Computed values

At the HISS level, V_O + 2 F near the amorphous HfO2/amorphous SiO2 interface, model 2 (0.3 Å into the a-HfO2 from interface 1) (remark: one site in one model; not checked against measurements) shows a binding energy (positive if bound) relative to 2 free F atoms (charge 0 before and after) of 11.35 eV and a binding energy (positive if bound) relative to 2 free F atoms (Fermi level at the CBM of amorphous HfO2) of 11.35 eV.

At the DFT-HSE06 level, an O vacancy with added 2 F near the interface of SiO2 on the polar faces of 4H-SiC (0.7 Å into the amorphous SiO2 from interface 2, the C face, (000-1), of 4H-SiC against SiO2) (remark: one site in one model; not checked against measurements) shows a binding energy (positive if bound) relative to 2 free F atoms (charge 0 before and after) of 8.45 eV, a binding energy (positive if bound) relative to 2 free F atoms (Fermi level at the VBM of 4H-SiC) of 8.45 eV and a binding energy (positive if bound) relative to 2 free F atoms (Fermi level at mid-gap of 4H-SiC) of 8.45 eV.